Calculated properties

harmonic transition-state theory on RPBE//rev-vdW-DF2 gives CH3CH2I(ad) → C2H5(ad) + I(ad) on Mo(110) with toluene precoverage 1.1 nm⁻² (periodic surface cell of 1.75 square nanometres) (remark: any barrier to entering the layer is left out; further bonds break past the saddle) a log10 of the reactive sticking coefficient at 300 °C, neglecting site blocking by the layer of -1.3.
HSE06 ΔSCF on r2SCAN geometries predicts that an O atom (neighbours In at 1.99 Å (which has 4 O), In at 2.02 Å (5 O), Ga at 2.05 Å (5 O); 2.85 Å from the defect) at an O vacancy (charge +2; the missing O was bonded to 1 In and 2 Ga; nearest metals Ga at 2.4 Å, In at 2.5 Å, Ga at 2.5 Å, In at 3.1 Å and Ga at 3.6 Å) in a-In-Ga-O (cation ratio In:Ga = 1:2) (remark: not checked against measurements; a learned potential made the glass; includes a lasting rearrangement of the glass; without the cell's charged background, about 0.2 eV higher per unit of positive charge) has an O 1s XPS binding energy shift vs. the mean over O atoms in the defect-free film of -0.32 eV.
HSE06 hybrid DFT predicts that a Si dangling bond back-bonded to three Si atoms near the SiO2/Si(001) interface (model 3) (0.8 Å into the Si from interface 2, total charge 0, reaction: Si• + H2O → Si-OH + H) (remark: one path at one site in one model; the bonds that change differ from those named; the released atom ends up bonded, not free; not checked against measurements) has a ΔETS vs. DB⁰ + H2O(g) of 1.05 eV.
r2SCAN on r2SCAN+rVV10 geometries predicts that an N atom (in C16H41HfN4; bonded to H, 2 C and Hf; donating an H bond to O) of reacted Hf(NEt2)4 (turned into C16H41HfN4 (with H from the slab, on O)) on ZrO2(-111) (monoclinic, hydroxylated, bridging OH at 4.5 nm⁻²) (at a coverage of 0.56/nm²) (remark: other products may be lower) has an initial-state Bader charge of N (no core hole) of -1.22 e, a Bader charge on N in the core-hole state, including the charge of the hole of -1.22 e and a Bader electrons gained by the adsorbate upon core-hole creation (overestimates the charge transfer) of 0.10.
rev-vdW-DF2 gives Me-amd loss from adsorbed Al(Me-amd)(C2H5)2, giving Al(C2H5)2* + Me-amd*, on Al/Ru-terminated RuAl(110) (Me-amd: N,N'-dimethylacetamidinate) (remark: this method puts whole depositions too far uphill) a ΔrE for separately adsorbed species of -0.04 eV.
r2SCAN meta-GGA gives Cd dissolved in RuTi (space group Pm-3m, no. 221) (Δμi ≤ 0 and vacancy E_f ≥ 0 as the only bounds on the rich limits, no limits from other compounds) (remark: this method missed its lab check; may not be converged with the cell's size; this route is in doubt) an activation energy for Ti-vacancy-mediated diffusion at equilibrium under Ru-rich conditions, referenced to the most stable site of 4.92 eV and an activation energy for Ti-vacancy-mediated diffusion at equilibrium under Ti-rich conditions, referenced to the most stable site of 7.70 eV.
r2SCAN with HSE06 band edges + a polaron self-interaction correction predicts that Y-site Ca in yttrium aluminum garnet (Y3Al5O12) (remark: the host's gap may be too narrow; this method missed its lab check) has a (0/-) charge transition level above the VBM of 1.36 eV and a (0/-) charge transition level below the CBM of 4.89 eV.
RPBE//r2SCAN+rVV10 predicts that the etch reaction NiF2(s) + H(Me2amd)(g) → NiF(Me2amd)(g) + HF(g) (Me2amd = N,N'-dimethylacetamidinate) of periodic bulk crystal of NiF2 (space group P42/mnm) (remark: only r2SCAN+rVV10 has a lab check's verdict) has an overall ΔE per removed atom of 1.27 eV.
PBEsol ΔSCF on r2SCAN+rVV10 geometries gives a surface C atom (bonded to 3 H, and to Si of the adsorbate; 1.0 Å below the adsorbate-free surface's top heavy atom) beside reacted SiH2 (turned into CH5Si (with CH3 from the slab, on Si)) on α-cristobalite SiO2(101) with OSiMe3 and OH coverages of 2.4 and 2.4 nm⁻² (at a coverage of 0.61/nm²) (remark: its lab check passed, but had no case like this; one of several forms of this termination; other products may be lower) a C 1s binding energy (referenced to the vacuum level of the adsorbate-free surface, calibrated to one measured line) of 288.86 eV.
r2SCAN meta-GGA gives β-Ga2O3 (C2/m) with 4.17% Re occupancy of the Ga sublattice (N_Re = 1.6×10²¹ cm⁻³) (r2SCAN cell dimensions of the dopant-free crystal, periodic neutral dopants on 6-coordinate sites with O ligands, local point group m, spin-orbit effects excluded) (remark: not checked against measurements; dopant states pin the Fermi level, so the carrier count is an estimate) a CBM weight on Re of 3.4 % and a spin splitting at the bottom of the conduction band (E_minority − E_majority) of 0.000 eV.
ωB97X-D3(BJ) predicts that the product complex of the gas-phase ligand exchange InHF2 + AlH3 → InH2F + AlH2F (singlet) has a molar entropy at 298 K and 1 bar referenced to the isolated reactants of -143.0 J/(mol K), an In···Al separation in the additional bonding contact between the reactants of 2.90 angstrom, a Mayer bond index of the additional In–Al bond joining the two reactants of 0.18, an In···H separation in the additional bonding contact between the reactants of 1.89 angstrom, a Mayer bond index of the additional In–H bond joining the two reactants of 0.46 and a F···Al separation in the additional bonding contact between the reactants of 1.75 angstrom.
HSE06 hybrid DFT predicts that O-site C next to Hf-site W in monoclinic HfO2 (charge -1, spin 1/2, on the O site with 4 Hf at a mean 2.20 Å, about C1 symmetry, nucleus: C with 1 W at 1.85 Å and 3 Hf at 2.26 to 2.32 Å, part of the defect, 1.85 Å from the atom with the most spin) has a carbon-13 contact hyperfine coupling of -12.5 MHz, a ¹³C anisotropic hyperfine parameter b (A∥ = a + 2b) of 4.12 MHz, a spin density integrated over the atom's Voronoi cell of -0.055 electrons, a net s-electron spin within the atom's projector augmented-wave sphere of -0.003 electrons and a p-orbital spin population in the atom's PAW sphere of -0.037 electrons.
PBEsol on HSE06 geometries gives Al-site Ca next to Al-site Ga in wurtzite AlN (charge 0, spin 1/2, about C1 symmetry, nucleus: Ca with 5 N at 2.18 to 2.92 Å, part of the defect, 2.22 Å from the atom with the most spin) (remark: the isotropic part lacks core polarization) an a_iso for calcium-43 of 6.59 MHz and an anisotropic ⁴³Ca hyperfine constant b (A∥ = a + 2b) of -8.16 MHz.
r2SCAN-D4/SMD//B3LYP-D4 with no outer waters predicts that the aqueous conversion of [Ce(C7H3NO4)(H2O)6]⁺ (capped square antiprismatic, doublet, ligand bound by 2 carboxyl O and 1 ring N) to [Ce(C7H3NO4)(H2O)4]⁺ (capped trigonal prismatic, doublet, ligand bound by 2 carboxyl O and 1 ring N) (balanced by liquid water; ligand, in any protonation state: dipicolinate) (remark: not checked against measurements; Ce's f orbital was held fixed, which can move it by several kJ/mol) has a standard free energy change ΔG° at 25 °C of 15.2 kJ/mol.
HSE06 hybrid DFT gives interstitial H in amorphous In2O3 (in cells of 150 atoms) (150-atom model no. 3) (remark: a learned potential made the glass; not checked against measurements; the RPA puts such levels lower in energy) a depth of the (+1/-1) level below the conduction band edge with each charge state at its most stable site and only the hydride counted at -1 of -1.58 eV.
r2SCAN-D4//ωB97X-D3(BJ) gives the reactant complex of the gas-phase abstraction Ru(Me-amd)2(CO)2 + CH3 → Ru(CH3NC(CH3)NCH2)(Me-amd)(CO)2 + CH4 (doublet; Me-amd: N,N'-dimethylacetamidinate) (remark: not checked against measurements) a H(298 K) − ΣH(free reactants, 298 K) of -5.4 kJ/mol.
DD-PBE0 on r2SCAN geometries gives an excess Cr atom in non-crystalline Si3N4 (charge +3, Fermi level at the gap centre, ⟨lowest-energy site⟩ averaged over the simulation cells) (remark: not checked against measurements; a learned potential made the glass; the guest binds to a flaw of the glass in some cells; the glass settled further in some cells) a solution energy (atomic Cr reference) of -1.18 eV.
rev-vdW-DF2 gives SiH3N(CH3)2 adsorbed on (100)-oriented, Co/Si-terminated CoSi after prior adsorption of 3.4 N(CH3)2 per nm² (periodic surface cell of 1.17 square nanometres) (remark: this method missed its lab check on clean surfaces; the layer rearranges into a higher form than its reference, and a lower one may exist; it may split as it lands; an adsorbed state may be short-lived) an E_ads − E_ads(clean surface), positive if weaker of 0.89 eV.
HSE06 on r2SCAN geometries gives an O atom (bonded to 1 Ga and 3 Zn; to 1 Ga and 2 Zn without the defect; 3.13 Å from the defect) at an O vacancy with one H 2.3 Å away (charge -1; as H on metal; the missing O was bonded to 2 Ga and 1 Zn; the metals nearest to the vacant site are Ga at 1.6 Å, Ga at 1.8 Å, Zn at 2.5 Å, Zn at 2.9 Å and Zn at 3.3 Å) in a-Ga-Zn-O (cation ratio Ga:Zn = 1:5) (remark: such values missed their lab check; a learned potential made the glass; metals trap two of the electrons, and in HSE06 such forms are almost never as stable as charge +1) a NQCC C_Q for ¹⁷O of 4.05 MHz.
r2SCAN+rVV10 gives bare Si(100), with buckled dimers (p(2×2)) (remark: a thin slab's edges, which may be those of its other face) a valence band maximum relative to the vacuum level of -5.36 eV.
r2SCAN meta-GGA gives Mg on Sc's site in cubic Sc2O3 (space group Ia-3) (on the Sc site with 6 O neighbours at a mean 2.12 Å, net spin 2 μB at charge +1 and 1 μB at charge 0) (remark: the same atoms are lower as another defect; one charge would lose its carrier to a band; such energies were too low in their lab check) a photon energy of vertical emission on electron capture at charge +1, if radiative of 3.82 eV and a vertical photoionisation energy for hole release from charge state +1 of 0.62 eV.
a mean-field microkinetic model on rev-vdW-DF2 (worse than guessing on published processes) predicts that Rh growth on Rh(100) by thermal ALD, half-cycle A: Rh(acac)(CO)2, half-cycle B: H2 (doses: 10 Pa for 2 s then 100 Pa for 10 s, with 5 s purges, acac: acetylacetonate) (remark: this model missed its lab check; the model has no sink for the precursor's carbon, so any that stays limits growth; saturation is unsure, as dense layers rebuild the surface; rests on which adsorbates are assumed to crowd each other; the precursor may go on decomposing, so the real window may end far lower; the film may be impure; the window has gaps) has a lowest deposition temperature within the ALD window, scanned from 50 to 400 °C of 125 °C.
G0W0@ωB97X-D3(BJ)//ωB97X-D3(BJ) gives gaseous Rh(thd)(CO) (name: carbonyl(2,2,6,6-tetramethyl-3,5-heptanedionato)rhodium) (remark: not checked against measurements) a vertical ionization energy from occupied level 13 (counted from the HOMO, degenerate levels as one) of 13.7 eV, a vertical ionization energy from occupied level 14 (counted from the HOMO, degenerate levels as one) of 14.2 eV, a vertical ionization energy from occupied level 15 (counted from the HOMO, degenerate levels as one) of 14.5 eV, a vertical ionization energy from occupied level 16 (counted from the HOMO, degenerate levels as one) of 15.0 eV, a vertical ionization energy from occupied level 17 (counted from the HOMO, degenerate levels as one) of 15.2 eV and a vertical ionization energy from occupied level 18 (counted from the HOMO, degenerate levels as one) of 15.2 eV.
harmonic transition-state theory on optB88-vdW//rev-vdW-DF2 predicts that the reaction Ru(cymene)(chd)* → Ru(cyclo[C(CH(CH3)2)CHCHC(CH2)CHCH])(chd)* + H* on Ru(0001) precovered with 5.7 CO per nm² (1.59 nm² cell, chd: 1,3-cyclohexadiene, cymene: p-cymene) (remark: the same calculation in rev-vdW-DF2 missed its lab check on clean surfaces' barriers; any barrier to entering the layer is left out; may be too fast, as any rise to the separated fragments isn't counted) has a log10 of the reactive sticking coefficient at 300 °C, neglecting site blocking by the layer of 0.0.